PBEsol on r2SCAN+rVV10 geometries gives a free-standing (011) slab of polar orthorhombic (Pca21) HfO2 with 8 cation layers (c as the polar axis, negative surface decorated with H⁺ and positive surface with OH⁻, 1 of each per 1×2 cell of area 74 Å²) (remark: not checked against measurements; includes the effect of the field from its faces' net charge; rough, as the bare film leaves this phase) a reaction energy relative to the bare film per pair of charges added to the surfaces, with uptake of H2O (negative if favorable) of 0.634 eV.

one-shot HSE06 on r2SCAN+rVV10 orbitals and geometries gives a free-standing (101) slab of polar orthorhombic (Pca21) ZrO2 with 8 cation layers (polar c axis, -1.5% in-plane biaxial strain, 1 OH⁻ on the P+ face and 1 H⁺ on the P− face per 36 Å²) (remark: not checked against measurements; rough, as the bare film leaves this phase) a reaction energy relative to the bare film per pair of charges added to the surfaces, with uptake of H2O (negative if favorable) of -2.686 eV.

r2SCAN+rVV10 gives a free-standing (001) slab of polar orthorhombic (Pca21) Hf0.5Zr0.5O2 with 6 cation layers (P ∥ c, alternating Hf/Zr planes, 1×2 cell, 3 adsorbed F⁻ (+ face) and 3 O → F (− face) per 53 Å²) (remark: not checked against measurements; includes the effect of the field from its faces' net charge; it may have no barrier to the lower form; rough, as the bare film leaves this phase; only metastable) a reaction energy per pair of surface charges added to the bare film, consuming HF and releasing H2O (negative = favorable) of -2.732 eV.

PBEsol on r2SCAN+rVV10 geometries gives an unsupported w-ZnO(0001) film (P6_3mc, 3 cation layers) ((2×2) cell, OH⁻(ads) on the (+) face, H⁺(ads) on the (−) face, 2 of each per 36 Å²) (remark: not checked against measurements; rough, as the bare film leaves this phase) a reaction energy relative to the bare film per pair of charges added to the surfaces, with uptake of H2O (negative if favorable) of -1.033 eV.